CdO (R3m), free holes
functional: HSE06 + spin-orbit coupling
Seebeck coefficient at 300 K (doping 1e+18 per cm³): 619 μV/K
Seebeck coefficient at 300 K (doping 1e+19 per cm³): 422 μV/K
Seebeck coefficient at 300 K (doping 1e+20 per cm³): 234 μV/K
Seebeck coefficient at 300 K (doping 1e+21 per cm³): 92 μV/K

Cu2HgGeTe2Se2 (C2)
functional: r2SCAN+rVV10
rms displacement along one axis at 298 K (Cu): 0.136 Å
rms displacement along one axis at 298 K (Hg): 0.153 Å
rms displacement along one axis at 298 K (Ge): 0.102 Å
rms displacement along one axis at 298 K (Te): 0.109 Å
rms displacement along one axis at 298 K (Se): 0.110 Å

Bi4Te3S3 (R3m)
functional: r2SCAN + spin-orbit coupling
remark: The undoped crystal's own electrons and holes change the coefficient by 10 μV/K or more up to 10¹⁹ per cm³ at 300 K, up to 10²⁰ at 600 K and up to 10²⁰ at 900 K, and the second set's often at heavier doping and lower temperature too. Those values, of which some even have their sign reversed, hang on the gap, and on giving electrons and holes the same relaxation time. r2SCAN usually makes a gap too narrow. HSE06 gives these bands a gap of 0.03 eV
undoped conductivity over relaxation time (c, 300 K): 0.26 ×10¹⁸ per Ω m s
undoped conductivity over relaxation time (c, 600 K): 0.45 ×10¹⁸ per Ω m s
undoped conductivity over relaxation time (c, 900 K): 0.60 ×10¹⁸ per Ω m s

BaZnAsF (P4/nmm), K replacing Ba, in the growth that favours it most
functional: r2SCAN with HSE06 band edges
formation energy with Fermi level in mid gap: 0.07 eV

Sc2MgAu2 (P4/mbm), Au-197 Mossbauer data
functional: r2SCAN
quadrupole splitting (Au): 2.51 mm/s
field gradient Vzz (Au): 22.4 ×10²¹ V/m²
field gradient's asymmetry (Au): 0.58

tetragonal LaOF, O-on-F antisite defect, in the growth that favours it most
functional: r2SCAN with HSE06 band edges
formation energy with Fermi level at valence band top (charge 0): 0.90 eV
formation energy with Fermi level at valence band top (charge -1): 2.29 eV

Ruddlesden–Popper NaNdTiO4 (P4/nmm), Co replacing Ti, in the growth that favours it most
functional: r2SCAN with HSE06 band edges
remark: further charges may be stable; The perfect crystal gains by a distortion that a defect or a carrier set off in another calculation, so it is probably unstable at 0 K, and these numbers are for the undistorted form
formation energy with Fermi level at valence band top (charge +1): -0.31 eV

K2IrOs3O12 (C2), Ir-193 Mossbauer data
functional: r2SCAN
quadrupole splitting (Ir): -2.18 mm/s
field gradient Vzz (Ir): -14.1 ×10²¹ V/m²
field gradient's asymmetry (Ir): 0.09

Ca2Al2Hf2O9 (Pbcn), Sc replacing Hf, in the growth that favours it most
functional: r2SCAN with HSE06 band edges
formation energy with Fermi level at valence band top (charge 0): 1.23 eV
formation energy with Fermi level at valence band top (charge -1): 2.75 eV

Mn3Pd2Au (P4/mmm)
functional: r2SCAN + spin-orbit coupling
magnetic anisotropy constant: -0.41 MJ/m³
magnetic anisotropy energy: -0.078 meV per magnetic atom

dehydroxylated pyrophyllite (Al2Si4O11) (P-1), at 300 K
functional: r2SCAN+rVV10
median free path (heat carriers): 11 nm
median lifetime (heat carriers): 2.3 ps

Ba2CuZnO2Se2 (P3m1)
functional: r2SCAN + spin-orbit coupling
magnetic anisotropy constant: -0.011 MJ/m³
magnetic anisotropy energy: -0.012 meV per magnetic atom

NiOBr (P4/nmm)
functional: r2SCAN
Curie Weiss temperature: -20 K

Sc2O2Se (P63/mmc)
functional: HSE06 + spin-orbit coupling
undoped Seebeck coefficient (900 K): 65 μV/K

Y2Ir3Si (P63/mmc)
functional: r2SCAN
field gradient Vzz (Ir): -23.5 ×10²¹ V/m²
field gradient's asymmetry (Ir): 0.88
quadrupole coupling size (Ir): 464 MHz
highest NQR line (Ir): 260 MHz

Na3SbO3 (I-43m), at 300 K
functional: r2SCAN
four phonon percent of heat carrying phonons scattering: 6